formula & case & functional & remark & quadrupole coupling C_Q of ⁶⁷Zn [MHz] & field-gradient asymmetry η \\
\hline
InGaZnO$_4$ (amorphous, low density, 5.24 g/cm³) & Zn atom (bonded to 4 O; 3.96 Å from the defect) at an O vacancy holding one H (charge +1; as H on metal; the missing O was bonded to 2 Ga and 1 Zn; nearest metals Ga at 1.7 Å, Ga at 1.8 Å, Zn at 3.4 Å, Ga at 3.9 Å and In at 3.9 Å) & r2SCAN & such values missed their lab check; a learned potential made the glass & 27.5 & 0.76 \\